Computed values

r2SCAN molecular dynamics predicts that one impact of a neutral 25 eV Ar atom on AlN(0001) with three of every four top Al atoms bonded to NH2 and the fourth to NH3 (normally incident, straight-line path 0.88 Å from one H at a height of 0.5 Å above the top and 0.77 Å from a second H at a height of 0.3 Å above the top, Ts = 0 K, depth positive into the host from its highest atom, negative above) (remark: the total energy wasn't well conserved; one trajectory, not a mean) has a slab kinetic energy at 110.2 fs of 10.32 eV, a slab kinetic energy at 138.3 fs of 12.45 eV, a slab kinetic energy at 159.3 fs of 9.71 eV, a slab kinetic energy at 177.6 fs of 6.72 eV, a slab kinetic energy at 195.2 fs of 7.53 eV and a slab kinetic energy at 235.8 fs of 8.18 eV. r2SCAN molecular dynamics predicts that one impact of a neutral 25 eV Ar atom on initially bare TiN(100), after 11.2 exchanges per nm² of N for 2 O (incident along the normal, aimed at a point 0.1 Å from the highest Ti atom, on a line that passes 0.10 Å from Ti at the top and 1.69 Å from O 0.4 Å above the top, slab at 0 K, depths below the host's highest atom, negative above it) (remark: one trajectory, not a mean) has a slab kinetic energy at 46.7 fs of 10.90 eV, a slab kinetic energy at 63.4 fs of 9.19 eV, a slab kinetic energy at 81.5 fs of 8.65 eV, a slab kinetic energy at 98.3 fs of 8.55 eV, a slab kinetic energy at 138.9 fs of 7.52 eV and a slab kinetic energy at 517.2 fs of 4.67 eV. r2SCAN molecular dynamics gives one impact of a neutral 50 eV Ar atom on bare Cu(100) (incident along the normal, on a line that passes 0.95 Å from Cu at the top and 1.75 Å from Cu at the top, slab at 0 K, depths below the host's highest atom, negative above it) (remark: one trajectory, not a mean) a slab kinetic energy at 22.8 fs of 7.98 eV, a slab kinetic energy at 29.3 fs of 18.23 eV, a slab kinetic energy at 103.9 fs of 18.94 eV, a slab kinetic energy at 185.5 fs of 11.14 eV, a slab kinetic energy at 242.4 fs of 9.08 eV and a slab kinetic energy at 327.8 fs of 8.78 eV. r2SCAN molecular dynamics gives one impact of a neutral 35 eV Ar atom on fluorinated (-111)-oriented surface of monoclinic-phase HfO2 with fluorine at 18.3 atoms per square nanometre (at normal incidence, aiming point 0.1 Å from the highest-lying atom (F), impact line 0.08 Å from F 1.8 Å higher than the top and 0.69 Å from Hf at the top, slab temperature 0 K, depths taken below the host's highest atom, negative above it) (remark: the total energy wasn't well conserved; one trajectory, not a mean) a slab kinetic energy at 82.7 fs of 16.53 eV, a slab kinetic energy at 124 fs of 8.99 eV, a slab kinetic energy at 166 fs of 8.05 eV, a slab kinetic energy at 208 fs of 8.05 eV and a slab kinetic energy at 502 fs of 4.62 eV. r2SCAN molecular dynamics gives one impact of a neutral 25 eV Kr atom on Cl-covered Si0.5Ge0.5(100)(2×1) (two Cl per dimer, one on each atom) (straight down the normal, aimed 0.53 Å off the Cl atom sitting 2.0 Å above the top and 1.22 Å off the Ge atom at the top, slab at 0 K, depth measured downward from the host's highest atom, negative above) (remark: one trajectory, not a mean) a slab kinetic energy at 1.3 fs of 0.00 eV, a slab kinetic energy at 9.8 fs of 0.00 eV, a slab kinetic energy at 18.5 fs of 0.02 eV, a slab kinetic energy at 27.5 fs of 0.71 eV, a slab kinetic energy at 33.7 fs of 3.65 eV and a slab kinetic energy at 41.1 fs of 6.57 eV. r2SCAN molecular dynamics predicts that one impact of a neutral 5 eV O atom on rearranged form of bare β-Si3N4(0001) (incident along the normal, on a line that passes 1.78 Å from N 0.8 Å below the top and 0.46 Å from Si 1.9 Å below the top, slab at 0 K, depths below the host's highest atom, negative above it) (remark: the total energy wasn't well conserved; one trajectory, not a mean) has a slab kinetic energy at 1.1 fs of 0.00 eV, a slab kinetic energy at 9.1 fs of 0.01 eV, a slab kinetic energy at 16.8 fs of 0.03 eV, a slab kinetic energy at 24.8 fs of 0.25 eV, a slab kinetic energy at 31.3 fs of 1.39 eV and a slab kinetic energy at 40.2 fs of 2.33 eV. r2SCAN molecular dynamics gives one impact of a neutral 50 eV Ar atom on α-Al2O3(0001) hydroxylated to 15.3 bridging OH per nm² (straight down the normal, aimed 1.44 Å off the H atom sitting 0.8 Å above the top and 0.95 Å off the O atom at the top, slab at 0 K, depth measured downward from the host's highest atom, negative above) (remark: the total energy wasn't well conserved; one trajectory, not a mean) a slab kinetic energy at 0.8 fs of 0.00 eV, a slab kinetic energy at 5 fs of 0.00 eV, a slab kinetic energy at 9.2 fs of 0.02 eV, a slab kinetic energy at 13.4 fs of 0.51 eV, a slab kinetic energy at 17.8 fs of 4.74 eV and a slab kinetic energy at 18.7 fs of 6.40 eV. r2SCAN molecular dynamics gives one impact of a neutral 25 eV Kr atom on bare Mo(110) (incident along the normal, aimed at a point 0.1 Å from the highest Mo atom, on a line that passes 0.10 Å from Mo at the top and 1.47 Å from Mo 2.1 Å below the top, slab at 0 K, depths below the host's highest atom, negative above it) (remark: one trajectory, not a mean) a slab kinetic energy at 1.3 fs of 0.00 eV, a slab kinetic energy at 9.8 fs of 0.00 eV, a slab kinetic energy at 18.4 fs of 0.00 eV, a slab kinetic energy at 27 fs of 0.01 eV, a slab kinetic energy at 36.4 fs of 1.24 eV and a slab kinetic energy at 41 fs of 6.64 eV.